Calculated properties

α-alumina (R-3c), Re_Al defect, charge -1, spin 1/2, about C1 symmetry, nucleus: Re with 6 O at 2.08 to 2.13 Å, part of the defect and with the most spin by HSE06 (remark: transition-metal guests' couplings missed their lab check; the orbital term is left out, and may be large) -> anisotropic ¹⁸⁷Re hyperfine constant b (A∥ = a + 2b) -230 MHz